Calculated properties

At the HISS level, the Bi–C complex (Bi$_\text{Si}$–C$_\text{Si}$) in diamond cubic Si (space group Fd$\bar{3}$m) (overall spin moment 0 μB when the defect charge is +1, 1 μB when it is 0) (remark: such values missed their lab check) shows a Franck–Condon shift d$_{FC}$ in charge state +1, from the geometry of charge state 0 of 0.48 eV, a Huang–Rhys S of the final charge state +1 after a vertical transition at the geometry of charge state 0 of 13, an effective vibrational quantum ħΩ at charge +1 along the generalized coordinate Q between charge states +1 and 0 of 37 meV, an effective vibrational quantum ħΩ at charge 0 along the generalized coordinate Q between charge states +1 and 0 of 24 meV and a photoluminescence linewidth at 0 K for recombination of a valence-band hole with the defect in charge state 0 of 0.29 eV.
According to DD-r2SCAN, the F–F complex (F$_\text{C}$–F$_\text{i}$) in 4H-SiC (quasi-cubic C site, spin moment 1 μB in charge state +1 and 0 μB in charge state 0) (remark: such values missed their lab check) has a Franck–Condon shift d$_{FC}$ in charge state +1, from the geometry of charge state 0 of 0.15 eV, a Huang–Rhys S of the final charge state +1 after a vertical transition at the geometry of charge state 0 of 2.0, an effective vibrational quantum ħΩ at charge +1 along the generalized coordinate Q between charge states +1 and 0 of 49 meV, a Franck–Condon shift d$_{FC}$ in charge state 0, from the geometry of charge state +1 of 0.15 eV, a Huang–Rhys S of the final charge state 0 after a vertical transition at the geometry of charge state +1 of 2.0 and an effective vibrational quantum ħΩ at charge 0 along the generalized coordinate Q between charge states +1 and 0 of 47 meV.